| Compound | Symmetry | System | Method | Remark | Defect formation enthalpy ΔHf [eV] |
|---|---|---|---|---|---|
| Bi2Te2Se | - | neutral Bi antisite on the Se site in a sheet, 35-atom cell, from the pure elements | SevenNet-l3i5 (machine-learned potential) | - | 1.47 |
| PtSSe | P-3m1 | neutral native S interstitial, 24-atom cell, from the pure elements | PET-OMAD-S (machine-learned potential) | doubtful: it includes the strain energy of another functional's geometry | 2.26 |
| Al2In3AsSb4 | Cm | neutral Sb antisite on the In site (site 3 of 3), 30-atom cell, from the pure elements | PET-OMAD-S (machine-learned potential) | - | 1.02 |
| yttrium orthoniobate | P2/c | neutral Y antisite on the Nb site, 24-atom cell, from the pure elements | DFT (PBEsol) | - | 3.75 |
| Au5Pd5La2 | P-3m1 | neutral vacancy on the La sublattice, 36-atom cell, from the pure elements | DFT (PBE) | - | 4.28 |
| ordered Sn0.5Ge0.5O | P4/nmm | neutral vacancy on the Ge sublattice, 32-atom cell, from the pure elements | r2SCAN+rVV10 | - | 0.79 |
| ordered Sr0.5Ca0.5Br2 | R-3m | neutral vacancy on the Sr sublattice, 24-atom cell, from the pure elements | PW91 | doubtful: it includes the strain energy of another functional's geometry | 8.02 |
| ZrSiC2 | Pmc21 | neutral C antisite on the Si site, 32-atom cell, from the pure elements | DFT (PBE) | - | 2.74 |
| cubic barium zirconium oxide | Pm-3m | neutral vacancy on the Zr sublattice, 40-atom cell, from the pure elements | r2SCAN+rVV10 | doubtful: it includes the strain energy of another functional's geometry | 17.52 |
| CaF2-type platinum dialuminide | - | neutral vacancy on the Pt sublattice, 48-atom cell, Al-rich | MACE-MPA-0 (machine-learned potential) | - | 0.84 |
| beta-titanous chloride | - | neutral interstitial C atom, 24-atom cell, Ti-rich | r2SCAN+rVV10 | doubtful: it includes the strain energy of another functional's geometry | 3.68 |
| CdSb2TiS6 | R3 | neutral vacancy on the Sb sublattice (site 1 of 2), 30-atom cell, from the pure elements | DFT (PBEsol) | - | 2.50 |
| MgZnSiO4 | I212121 | neutral Zn vacancy, 28-atom cell, from the pure elements | PBE+D3 | doubtful: it includes the strain energy of another functional's geometry | 6.68 |
| Si3GeSn2 | P1 | neutral Sn vacancy (site 3 of 4), 24-atom cell, from the pure elements | LAK | doubtful: it includes the strain energy of another functional's geometry | 1.96 |
| zinc monoxide | F-43m | neutral vacancy on the Zn sublattice, 32-atom cell, Zn-rich | DFT (PBE) | - | 5.25 |
| ordered Ga0.5Al0.5N | P4/mmm | neutral vacancy on the N sublattice (next to 2 Al and 4 Ga), under +0.8% of biaxial strain in the (001) plane, 32-atom cell, from the pure elements | DFT-LDA | doubtful: it includes the strain energy of another functional's geometry | 3.97 |